r2SCAN run on Cl on O's site in amorphous In-Zn oxide (In:Zn = 1:3), charge -1, as a chloride ion, with two electrons trapped near it, with Cl bonded to In at 2.40 Å, In at 2.55 Å (remark: a learned potential made the glass; in a larger cell the conduction band may take its electrons) finished: highest harmonic frequency from a partial Hessian of the defect atoms only = 319 1/cm, Bader charge on that Cl atom = -0.61 e
PBE0-D3(BJ)//ωB97X-D3(BJ) run on unimolecular decomposition of CFClI₂(g) to CClI₂(g) and F(g) (remark: not checked against measurements) finished: bond dissociation energy (BDE) at 0 K = 4.16 eV
ωB97M-V/SMD//B3LYP-D4 run on aqueous cleavage of the Al-O bond of [Al(OH)3-OSi(OH)3]⁻ (a cluster model of a silicate of Al) by H2O2 (keeping its O-O bond), 3 additional explicit H₂O, etchant at 1 mol L⁻¹, path starting with binding of the new group at the metal center (remark: this method missed its lab check; includes the metal's uptake of water; the metal may hold too few waters; forms with a further bridge, which can be much lower, were left out) finished: reactant-complex free energy at 25 °C, referenced to the free reactants = -0.3 kJ mol⁻¹, free energy of activation from the separated reactants to the first transition state at 25 °C (Al–O bond formation with 3 hydrogen transfers) = 73.0 kJ mol⁻¹, free energy of intermediate 1 (bond not yet cleaved, new ligand other than water bound to the metal) at 25 °C with respect to the separated reactants = 8.9 kJ mol⁻¹, Gibbs energy ΔG at 25 °C of transition state 2 (2 hydrogen transfers) referenced to infinitely separated reactants = 72.2 kJ mol⁻¹, Gibbs free energy of the second intermediate (bond intact, new non-water ligand on the metal) relative to the separated reactants at 25 °C = 54.3 kJ mol⁻¹, Gibbs energy ΔG of the post-reactive complex relative to the reactants at infinite separation (25 °C) = 28.6 kJ mol⁻¹
LAK on r2SCAN geometries run on a-InGaZnO₄ (low density, 5.24 g/cc), O atom (neighbours Ga at 1.87 Å (which has 3 O), In at 2.12 Å (4 O), In at 2.16 Å (4 O); 1.98 Å from the defect) at an O vacancy (charge +1; the missing O was bonded to 1 In, 1 Ga and 1 Zn; nearest metals Ga at 1.5 Å, Zn at 2.0 Å, In at 2.4 Å, Zn at 3.0 Å and In at 3.6 Å) (remark: a learned potential made the glass; this form is never the stable one in HSE06) finished: local s spin magnetization inside the PAW sphere = 0.006 electrons, p-orbital spin population in the atom's PAW sphere = 0.064 electrons